At the r2SCAN+rVV10 level, GdSbI6 [C2] shows an E_exf of 11.7 meV/Å² and an exfoliation energy excluding the vdW contribution of 2.08 meV/Å².

According to DFT-r2SCAN, RbAuSn3 [I4mm] has a volume of 29.0 A^3/atom.

At the DFT-r2SCAN level, the Fe3In (111) surface [Pm-3m, #221] shows a WF of 4.58 eV.

According to RPBE, CuRh2Te4 [Fd-3m, #227] (remark: +4.05 eV on another face) has an adsorption energy of OOH calculated with the RPBE functional of 3.21 eV.

According to DFT-r2SCAN, Tl2SnSe4 [P21/c] has a total magnetic moment per atom of 0.00 μ_B/atom.

At the DFT-r2SCAN level, ZnAl4 [R-3m] shows a heat of formation of 0.02 eV per atom.

At the DFT-r2SCAN level, Hg3O(AsO4) [P21/c] shows a shear modulus of 16 GPa and a Young's modulus of 43 GPa.

At the r2SCAN+rVV10 level, KBaPO4 [Pnma] shows a density ρ of 4.21 g cm⁻³, a formation energy with respect to competing phases of -30 meV/atom and an atomization energy per atom of 5.53 eV per atom. Experimentally, KBaPO4 (Pnma) has a density of 4.14 g/cm³ (Eu-doped).

According to r2SCAN+rVV10, AgAsF6 [R-3] has a volume of 13.3 A^3/atom.

According to r2SCAN+rVV10, the MnRh3 (111) surface [Pm-3m, #221] has a WF of 4.90 eV.

According to the study of a defect (r2SCAN, against HSE06's band edges), Mg on Ga's site in GaAl2P3 [Cc] has a defect formation energy at mid-gap under the most favorable growth conditions of 0.62 eV and a ΔHf of the defect at EF = E_VBM + Eg/2 on its energetically preferred site, in its most favorable growth limit of 0.62 eV.

At the DFT-r2SCAN level, HfZrCoAs [P2_1/m, #11] shows a density ρ of 9.63 g cm⁻³, a formation energy with respect to competing phases of 71 meV/atom and a density of states at the Fermi level of 0.57 per eV per atom.

According to DFT-r2SCAN, Ti5VIr6 [Immm, #71] has a volume of 14.7 A^3/atom.

According to DFT-r2SCAN, PtAl5 [I4/mcm, #140] has a root-mean-square band velocity at EF of 7.68 10⁵ m/s, a plasma frequency for light polarized along a of 2.90 eV, a plasma frequency along the b axis of 2.90 eV and a Drude plasma frequency for E ∥ c of 5.69 eV.

According to DFT-r2SCAN, the ZrTi5N6 (10-1) surface [C2/m, #12] has a surface energy σ of 1.48 J/m^2.

According to DFT-r2SCAN, Mg31ZrC48 [Cm, #8] has a shear modulus of 69 GPa and a Young's modulus of 173 GPa.

At the DFT-r2SCAN level, MnCo5Ga4 [P4/mmm] shows a root-mean-square band velocity at EF of 4.41 10⁵ m/s, a plasma frequency for light polarized along a of 4.50 eV, a plasma frequency along the b axis of 4.50 eV and a Drude plasma frequency for E ∥ c of 2.31 eV.

At the DFT-r2SCAN level, the Zr3SnN (310) surface [Pm-3m, #221] (remark: perhaps lowered by a distortion) shows a surface energy σ of 1.29 J/m^2.

At the r2SCAN+rVV10 level, the Ba3SeO6 (111) surface [C2/m, #12] shows a surface energy σ of 0.81 J/m^2.

At the DFT-r2SCAN level, SrIr2Al5 [Immm, #71] shows a heat of formation of -0.74 eV per atom.

According to DFT-r2SCAN, the neutral nitrogen vacancy in LaTaN3 [P2_1/c, #14] (under nitrogen-rich conditions) has a defect formation enthalpy ΔHf of -0.28 eV.

According to DFT-r2SCAN, CsCl-type ScPt has a shear modulus of 45 GPa and a Young's modulus of 122 GPa.

At the r2SCAN+rVV10 level, K3OCl [Pnma, #62] shows a calculated band gap Eg of 1.48 eV.

At the r2SCAN+rVV10 level, PrRh2Zn9 [I4_1/amd, #141] shows an equilibrium crystal shape (ECS) elongation of 1.04, an equilibrium morphology flatness of 1, a Wulff area fraction of the main facet family of 22 %, a ⟨γ⟩_Wulff of 1.54 J/m^2, a formation energy ΔEf for a 5 nm crystallite of -0.207 eV per atom and an ECS sphericity of 0.98.